DFT results

An O atom (bonded to 2 Ga and 1 Zn; 2.87 Å from the defect) at two interstitial H from a split H2 (charge 0; as one H on metal and a hydroxyl; the metals nearest to either H are Ga at 1.6 Å, Ga at 2.4 Å, Ga at 2.5 Å, Zn at 2.8 Å and Ga at 3.0 Å) in amorphous Ga-Zn oxide (Ga:Zn = 5:1) was studied in r²SCAN (remark: such values missed their lab check; a learned potential made the glass), where its ¹⁷O NMR quadrupolar coupling parameter C_Q equals 6.00 MHz and its electric field gradient asymmetry parameter equals 0.41. An O atom (bonded to 2 In and 2 Zn; 2.78 Å from the defect) at an O vacancy with one H 2.3 Å away (charge -1; as H on metal; the missing O was bonded to 1 In and 2 Ga; the metals nearest to the vacant site are Ga at 1.5 Å, Zn at 1.6 Å, Zn at 2.3 Å, Ga at 2.5 Å and Ga at 3.0 Å) in amorphous-phase InGaZnO4 was studied in r²SCAN (remark: such values missed their lab check; a learned potential made the glass; metals trap two of the electrons, and in HSE06 such forms are almost never as stable as charge +1), where its ¹⁷O NMR quadrupolar coupling parameter C_Q equals 2.26 MHz and its electric field gradient asymmetry parameter equals 0.59. An O atom (bonded to 2 In and 2 Zn; 3.20 Å from the defect) at two interstitial H from a split H2 (charge 0; as one H on metal and a hydroxyl; the metals nearest to either H are Zn at 1.8 Å, In at 2.0 Å, Zn at 2.5 Å, In at 2.6 Å and In at 2.6 Å) in amorphous InZnO_x (In/Zn = 2/1) was studied in r²SCAN (remark: such values missed their lab check; a learned potential made the glass), where its ¹⁷O NMR quadrupolar coupling parameter C_Q equals 1.89 MHz and its electric field gradient asymmetry parameter equals 0.35. An O atom (bonded to 3 In at 2.03 to 2.11 Å) in amorphous In-Ga-Zn oxide (In:Ga:Zn = 3:1:1) (defect-free, quenched sample 8) was studied in HSE06 on r2SCAN geometries (remark: such values missed their lab check; a learned potential made the glass), where its ¹⁷O NMR quadrupolar coupling parameter C_Q equals 5.55 MHz. An O atom (bonded to 2 Ga; to 3 Ga without the defect; 3.10 Å from the defect) at interstitial H (charge -1; as H on metal; nearest metals Ga at 1.6 Å, Zn at 2.1 Å, Ga at 2.3 Å, Ga at 2.9 Å and Ga at 3.1 Å) in amorphous GaZnO_x (Ga/Zn = 2/1) was studied in HSE06 on r2SCAN geometries (remark: such values missed their lab check; a learned potential made the glass; usually not the lowest form at this charge; includes a lasting rearrangement of the glass), where its ¹⁷O NMR quadrupolar coupling parameter C_Q equals 5.42 MHz. Within HSE06 on r2SCAN geometries, an O atom (bonded to 1 In and 2 Ga; to 2 In and 1 Ga without the defect; 2.46 Å from the defect) at an O vacancy holding two H (charge 0; as two H on metals; the missing O was bonded to 2 In and 2 Ga; nearest metals Ga at 1.6 Å, Ga at 1.9 Å, In at 2.9 Å, In at 3.4 Å and In at 3.5 Å) in amorphous multicomponent oxide with In, Ga and Zn cations in a mole ratio of 3:2:1 (remark: such values missed their lab check; a learned potential made the glass; includes a lasting rearrangement of the glass) is found to have a ¹⁷O NMR quadrupolar coupling parameter C_Q of 4.93 MHz. An O atom (bonded to 3 Ga at 1.85 to 2.02 Å) in amorphous InGaO_x (In/Ga = 1/2) (defect-free, quenched sample 5) was studied in HSE06 on r2SCAN geometries (remark: such values missed their lab check; a learned potential made the glass), where its ¹⁷O NMR quadrupolar coupling parameter C_Q equals 5.33 MHz. Within r²SCAN, an O atom (bonded to 4 Zn; 3.05 Å from the defect) at an O vacancy (charge 0; the missing O was bonded to 4 Zn; nearest metals Zn at 1.4 Å, Zn at 1.4 Å, Zn at 1.7 Å, Zn at 3.1 Å and Zn at 3.4 Å) in amorphous GaZnO_x (Ga/Zn = 1/2) (remark: such values missed their lab check; a learned potential made the glass) is found to have a ¹⁷O NMR quadrupolar coupling parameter C_Q of 1.54 MHz and an electric field gradient asymmetry parameter of 0.54. Within LAK on r2SCAN geometries, an O atom (bonded to 3 Ga; 3.76 Å from the defect) (the lower in coupling of 2 such) at interstitial H (charge +1; as a hydroxyl; nearest metals Ga at 2.4 Å, Ga at 2.4 Å, Ga at 2.6 Å, Ga at 2.7 Å and Ga at 3.4 Å) in amorphous-phase Ga2O3 (remark: such values missed their lab check; a learned potential made the glass) is found to have a ¹⁷O NMR quadrupolar coupling parameter C_Q of 4.46 MHz. An O atom (bonded to 2 In and 2 Zn; 2.70 Å from the defect) (the lower in coupling of 2 such) at an O vacancy with one H 4.6 Å away (charge -1; as H on metal; the missing O was bonded to 3 In and 1 Zn; the metals nearest to the vacant site are In at 1.7 Å, In at 2.3 Å, In at 2.5 Å, In at 2.5 Å and Zn at 3.5 Å) in amorphous InZnO_x (In/Zn = 1/1) was studied in r²SCAN (remark: such values missed their lab check; a learned potential made the glass; it may ionize in a larger cell; metals trap two of the electrons, and in HSE06 such forms are almost never as stable as charge +1), where its ¹⁷O NMR quadrupolar coupling parameter C_Q equals -1.99 MHz and its electric field gradient asymmetry parameter equals 0.67. Within HSE06 on r2SCAN geometries, an O atom (bonded to 1 In and 2 Ga at 1.88 to 2.14 Å) in amorphous InGaO_x (In/Ga = 1/5) (defect-free, quenched sample 8) (remark: such values missed their lab check; a learned potential made the glass) is found to have a ¹⁷O NMR quadrupolar coupling parameter C_Q of 5.65 MHz. An O atom (bonded to 3 In and 1 Ga; 2.92 Å from the defect) at interstitial H (charge -1; as H on metal; nearest metals In at 1.8 Å, Ga at 1.9 Å, Ga at 2.7 Å, Ga at 3.2 Å and In at 3.2 Å) in amorphous multicomponent oxide with In, Ga and Zn cations in a mole ratio of 2:1:1 was studied in HSE06 on r2SCAN geometries (remark: such values missed their lab check; a learned potential made the glass; the structure isn't a minimum in HSE06; usually not the lowest form at this charge; includes a lasting rearrangement of the glass; the sign means little, as η is near 1), where its ¹⁷O NMR quadrupolar coupling parameter C_Q equals 1.26 MHz.